Calculated properties

| compound | theory | remark | dimerization energy per dimer, negative if bound [eV] |
|---|---|---|---|
| gaseous Al(C2H5)3 | RPBE//r²SCAN+rVV10 | only r2SCAN+rVV10 has a lab check's verdict | -0.08 |